DFT results

cubic Cr1 V1 in Pm-3m, #221 by HSE06 hybrid DFT (remark: doubtful: it includes the strain energy of another functional's geometry) → alloy formation energy referenced to the Im-3m phases of vanadium and chromium -99.19 meV/atom